Computed values

InGaZnO4 [P2/m], oxygen-site phosphorus (P_O), Cs-symmetry configuration with q = -1, row-wise Ga–Zn order
functional: r2SCAN
remark: the structure may be metastable in r2SCAN
P-Zn bond distance at the defect site: 2.158 Å
total spin magnetic moment: 0 μ_B